Crystal  Symmetry  Case  Functional  Remark  Result
CdZnSn2Sb4  I-4, no. 82  -  Meep, on r2SCAN+rVV10 with the gap of HSE06  -  WGP ER (λ = 193 nm) 12.6 dB; optical transmission through the wire-grid polarizer (WGP) at 193 nm 30 %
CuScSnS3  Pnma  -  MPB, on r2SCAN with the gap of HSE06  -  smallest centre-to-centre separation of a waveguide pair at λ = 1310 nm 937 nm
beta′-MoO3  -  (10-1) face  r2SCAN+U  perhaps lowered by a distortion  specific surface energy 0.50 J m⁻²
Ruddlesden-Popper Sr3Mo2O7  I4/mmm, no. 139  -  DFT-r2SCAN  -  ratio of the two largest principal plasma energies (smaller/larger) 0.19; solar absorptance of a flat surface 59 %; visible light transmission (VLT) at 10 nm film thickness 80 %; quasi-static Q_LSPR (−ε1/ε2) at 633 nm 0.79; R at 633 nm 57 %; avg. imaginary dielectric constant from band-to-band transitions (800–2500 nm) 3.5